Simulation summary

According to HSE06@PBE, monoclinic ordered Hf₀.₅Zr₀.₅O₂ (Pc) (uniaxial strain ε = +2% along [010]) has a calculated smallest direct gap of 6.166 eV.

At the DFT (PBE) level, monoclinic ordered AlP₀.₅As₀.₅ (Cm) shows a volume of 22.1 Å³/atom.

According to DFT-LDA, rhombohedral HgSnSeTe (R3m) has a formation energy of -0.21 eV/atom.

At the MACE-MPA-0 (machine-learned potential) level, cubic ZrSnO₃ (Pm3̄m) shows a shear modulus (Hill average) of 58.07 GPa, a Young's modulus (Hill average) of 155.3 GPa, an elastic constant C11 of 285.1 GPa, an elastic constant C12 of 95.65 GPa, an elastic constant C44 of 41.37 GPa and a Poisson's ratio (Hill average) of 0.337.

According to DFT (PBE), cubic BaZrO3 (Pm-3m) (started as R3m) has a static dielectric constant of 66.8. As measured, BaZrO3 (Pm-3m) has a static permittivity of 40 (ceramic, at 7 GHz).

According to DFT-LDA, orthorhombic CrCuK₄S₄ (I222) ((001) biaxial strain, ε = +1%) has a calculated band gap of 0.00 eV.

At the MACE-MPA-0 (machine-learned potential) level, orthorhombic AgNaGeO₃ (Pmm2) shows a bulk modulus of 56 GPa.

At the WC level, Pb8S6SeTe (R-3m) (-1.5% uniaxial strain along [0001], other dimensions held) (remark: doubtful: the gap is so narrow that the bands may be inverted) shows a hole mass (harmonic mean over directions) of 0.108 m_e.

At the Stillinger-Weber (force field) level, a sheet of WSeS (+2.25% uniaxial strain along a shortest lattice vector, other dimensions held) shows an energy relative to the unstrained cell of 5.808 meV/atom and a uniaxial stress, positive in tension of 2.739 N/m.

According to mBJ, Hf2ZrGeO8 (Cm) (on the lattice of Hf2TiGeO8) (remark: doubtful) has a mean electron effective mass of 2.09 m_e.

According to PET-OMat-S (machine-learned potential), cubic MgNi₃O₄ (Pm3̄n) has a lowest optical phonon at the zone centre (negative if imaginary) of -264.6 cm⁻¹.

According to DFT (PBE), Ga3Al3AsP5 (P1) (at 0.5 GPa) has a calculated band gap of 1.52 eV.